Calculated properties

DFT-PBEsol gives Fe₄Co₃Ni (Cmmm, No. 65) (-1.5% biaxial strain in (001), no Poisson relaxation) a DOS within ~0.2 eV of E_F of 1.004 states/eV per atom, a near-E_F spin polarization of -71.24 % and a maximum local spin moment of 2.635 μB.

DFT-PBEsol gives L12 TaIr3 (Pm-3m) a DOS within ~0.2 eV of E_F of 0.361 states/eV per atom, an average Fermi velocity of 6.105 10⁵ m/s, a Hill shear modulus of 226.7 GPa, an aggregate Young's modulus Y (VRH) of 561.0 GPa, an elastic constant C11 of 579.5 GPa and an elastic constant C12 of 244.3 GPa.

DFT-PBE gives Cu₂CoMnO₄ (I-4m2, No. 119) (ε_biax = +1% in the (001) plane) (remark: doubtful) a DOS within ~0.2 eV of E_F of 0.417 states/eV per atom and a near-E_F spin polarization of 37.79 %.

optB86b-vdW predicts that RbSbRu₂O₆ (P4/mmm, No. 123) has a DOS within ~0.2 eV of E_F of 0.463 states/eV per atom.

vdW-DF predicts that cubic CaVO3 (Pm-3m) has a DOS within ~0.2 eV of E_F of 0.342 states/eV per atom and a near-E_F spin polarization of 19.73 %.

optB88-vdW predicts that NbSiC2 (P63mc) has a DOS within ~0.2 eV of E_F of 0.455 states/eV per atom, a Hill shear modulus of 93.24 GPa, an aggregate Young's modulus Y (VRH) of 239.9 GPa, an elastic constant C11 of 347.8 GPa, an elastic constant C12 of 104.6 GPa and an elastic constant C13 of 109.7 GPa.

LAK gives HfCo₂NiSi₄ (Pm, No. 6) (same cell size and shape as HfPt₂NiSi₄) a DOS within ~0.2 eV of E_F of 0.583 states/eV per atom.

DFT-PBE predicts that C15 KBi₂ (remark: doubtful) has a DOS within ~0.2 eV of E_F of 0.625 states/eV per atom.

DFT-PBEsol predicts that L12 Cu₃Ag has a DOS within ~0.2 eV of E_F of 0.279 states/eV per atom, a Hill shear modulus of 50.84 GPa, an aggregate Young's modulus Y (VRH) of 137.1 GPa, an elastic constant C11 of 186.5 GPa, an elastic constant C12 of 132.8 GPa and an elastic constant C44 of 77.82 GPa.

DFT-PBEsol gives HfNbCN (R3m) (on the lattice of HfWCN) a DOS within ~0.2 eV of E_F of 0.313 states/eV per atom and an average Fermi velocity of 7.081 10⁵ m/s.

DFT-r2SCAN predicts that SrFe2ZrO6 (P4/mmm) has a DOS within ~0.2 eV of E_F of 0.450 states/eV per atom, a near-E_F spin polarization of -51.24 % and a maximum local spin moment of 2.745 μB.

DFT-PBE gives nickel (Fm-3m, No. 225) a DOS within ~0.2 eV of E_F of 1.612 states/eV per atom, an average Fermi velocity of 2.930 10⁵ m/s, a near-E_F spin polarization of -79.36 % and a maximum local spin moment of 0.676 μB. Measurements on it find an ordered moment of 0.6 μB (fcc, for Ni, 0 K, neutron diffraction).

DFT-PBEsol predicts that VWN2 (P4/mmm) has a DOS within ~0.2 eV of E_F of 0.729 states/eV per atom, an average Fermi velocity of 4.392 10⁵ m/s, a near-E_F spin polarization of 19.67 % and a maximum local spin moment of 1.144 μB.

DFT-PBEsol predicts that InBC (P-6m2) has a DOS within ~0.2 eV of E_F of 0.241 states/eV per atom and an average Fermi velocity of 7.620 10⁵ m/s.

rSCAN predicts that TiNbRu₄ (F-43m, No. 216) has a DOS within ~0.2 eV of E_F of 1.083 states/eV per atom.

DFT-r2SCAN gives body-centered cubic lanthanum metal a DOS within ~0.2 eV of E_F of 2.738 states/eV per atom and an average Fermi velocity of 2.953 10⁵ m/s.

DFT-PBEsol gives Fe2Ni (Cmme) a DOS within ~0.2 eV of E_F of 1.076 states/eV per atom, a near-E_F spin polarization of 1.18 % and a maximum local spin moment of 2.364 μB.

DFT-PBE gives manganese distannide (I4/mcm, No. 140) a DOS within ~0.2 eV of E_F of 0.553 states/eV per atom, a near-E_F spin polarization of -34.11 % and a maximum local spin moment of 2.132 μB. As measured, it has an ordered moment of 2.3 μB (tetragonal, for Mn, neutron diffraction).

DFT-PBEsol predicts that Pd₂In (P6₃/mmc, No. 194) has a DOS within ~0.2 eV of E_F of 0.358 states/eV per atom.

rev-vdW-DF2 predicts that GaTaSe4 (P2/m) (+1.5% uniaxial strain along [001]) has a DOS within ~0.2 eV of E_F of 0.293 states/eV per atom, an E(ε) − E(0) of 1.297 meV/atom and a σ_uniaxial (tensile > 0) of 1.120 GPa.

rSCAN predicts that PtSn₄ (Ccce, No. 68) (ε_biax = +1.5% in the (001) plane) (remark: doubtful) has a DOS within ~0.2 eV of E_F of 0.325 states/eV per atom and an E(ε) − E(0) of 3.557 meV/atom.

BLYP gives Nb₄AsP₃ (C2, No. 5) (remark: doubtful) a DOS within ~0.2 eV of E_F of 0.142 states/eV per atom.

RPBE gives L12 ZrIr₃ (Pm-3m, No. 221) a DOS within ~0.2 eV of E_F of 0.723 states/eV per atom and an average Fermi velocity of 4.885 10⁵ m/s.

DFT (LDA) gives KSnAsCl₂ (P-6m2, No. 187) a DOS within ~0.2 eV of E_F of 0.963 states/eV per atom.